DFT results

WMoSi2C4 in P3m1, +2% uniaxial strain along [0001], other dimensions held
functional: HISS
theoretical band gap: 0.0 eV

HfSnO4 in Cmmm, +0.5% biaxial strain in the (001) plane
functional: PBEsol
theoretical band gap: 2.2 eV